Within PET-MAD corrected by r2SCAN, by classical dynamics, Mg₃MoO₆ (#146) (remark: an upper limit) is found to have a log₁₀ D*(O) (value or upper bound, 1200 K, 2% O vacancies, MD with a DFT-corrected MLIP) of -8.40 cm²/s and a log₁₀ σ_O (ionic, 1200 K, 2% of O sites vacant, value or upper limit) of -2.88 log₁₀ of S/cm.